First-principles data

When V$_{7}$Co$_{6}$ [R$\bar{3}$m] is calculated with MACE-MPA-0 (machine-learned potential) (remark: without LO-TO splitting), the highest phonon wavenumber at q = 0 (without LO–TO splitting) is 298 cm⁻¹.
We ran r2SCAN+D3(BJ)-ATM+SOC on zinc-blende ZnPo(110) (11.1 Å thick layer) and found that its E$_{vac}$ − E$_{VBM}$ is 4.34 eV.
We ran HSE03 on PtPd9Sn2 [P4/mmm] and found that its density of electronic states g(E) within roughly 0.4 eV on either side of the Fermi level is 0.585 states/eV per atom.
We ran PBEsol0 on CaPbGeO$_{4}$ [Fdd2] and found that its theoretical energy band gap is 4.82 eV.
We ran DFT-HSE06 on Ti2FeIn [P4/mmm] (remark: doubtful: it includes the strain energy of another functional's geometry) and found that its ΔE$_{f}$ is 0.04 eV/atom.
When Cs$_{2}$H$_{2}$SSe [P$\bar{1}$] is calculated with MS-B86bl, the mean atomic volume is 37.3 A^3/atom.
When Li$_{2}$TlCl$_{3}$ [Immm] is calculated with DFT (LDA), the reciprocal of the direction-averaged inverse hole effective mass is 0.865 m_0.
We ran DFT-HSE06 on the (100) surface of Au2AgIn2 [Pmmn] (9.2 Å film) and found that its density of electronic states g(E) within roughly 0.2 eV on either side of the Fermi level is 0.285 states/eV per atom.